Calculated properties

Ba$_2$O$_6$WZn (Fm$\bar{3}$m, #225)
functional: r2SCAN
electronic permittivity by r2SCAN: 4.54